Computed values

Formula & Space group & System & Method & Result \\
\hline
SnSi7 & P-43m & -0.5% (001) biaxial strain & GGA-PBE & D_calc 2.974 g/cm^3; average nearest-neighbor distance ⟨dNN⟩ 2.410 Å; minimum distance from Sn to its nearest neighbors 2.542 Å; distance from tin to the furthest atom in its first coordination sphere 2.542 Å; (001) out-of-plane strain 0.384 % \\
HfMoC2 & R-3m & - & GGA-PBE & D_calc 10.90 g/cm^3; average nearest-neighbor distance ⟨dNN⟩ 2.231 Å; unit-cell parameter a 3.175 Å; unit-cell parameter c 15.63 Å; average nearest-neighbor distance at the 6-coordinate Hf site 2.285 Å \\
Ge3Si3N8 & C2 & - & r²SCAN & D_calc 4.727 g/cm^3; average nearest-neighbor distance ⟨dNN⟩ 1.760 Å; unit-cell parameter a 9.355 Å; lattice parameter b 6.633 Å; unit-cell parameter c 6.572 Å; β (conventional cell) 134.5 deg \\
HfSi5Ge6 & C2 & - & GGA-PBEsol & D_calc 4.650 g/cm^3; average nearest-neighbor distance ⟨dNN⟩ 2.418 Å; unit-cell parameter a 12.64 Å; lattice parameter b 5.681 Å; unit-cell parameter c 7.898 Å; β (conventional cell) 108.2 deg \\